Calculated properties

According to ωB97M-V/SMD//B3LYP-D4, the second intermediate in the aqueous cleavage of the Si-Si bond of Si(OH)2-Si on an edge of a ten-atom cage cut from silicon and capped with H, as on a (100) face (a cluster model of silicon) by OH⁻ with N(CH3)4⁺ (3 further explicit waters, etchant at 1 mol/L, its parts already together, associative path; at this point: with the bond broken and a new group on the center) has a q_IAO(central Si) of 1.54 e and an IAO partial charge of the leaving silicon atom of -0.41 e.
According to ωB97M-V/SMD//B3LYP-D4, the second transition state in the aqueous cleavage of the Si-Si bond of SiH(OH)-Si on an edge of a ten-atom cage cut from silicon and capped with H, as on a (100) face (a cluster model of silicon) by water (helped by NH3) (3 further explicit waters, etchant at 1 mol/L, direct path with no adduct; at this point: H transfer) has a q_IAO(central Si) of 1.22 e and an IAO partial charge of the leaving silicon atom of -0.17 e.
At the ωB97M-V/SMD//B3LYP-D4 level, the third transition state in the aqueous cleavage of the Si-H bond of Si-H at a corner of a ten-atom cage cut from silicon and capped with H, as on a (111) face (a cluster model of silicon) by water (helped by NH3) (3 further explicit waters, etchant at 1 mol/L, associative path; at this point: H transfer) shows a q_IAO(central Si) of 0.59 e and an IAO partial charge of the leaving hydrogen atom of -0.40 e.
At the ωB97M-V/SMD//B3LYP-D4 level, the second intermediate in the F⁻-mediated aqueous cleavage of the Si-Si bond of the silicon model cluster Si(OH)3-SiH2SiH3 (3 further explicit waters, etchant at 1 mol/L, associative path; at this point: with the bond broken and a new group on the center) shows a q_IAO(central Si) of 1.98 e, an IAO partial charge of the leaving silicon atom of -0.34 e and a Wiberg bond index of the newly formed Si–F bond of 0.61.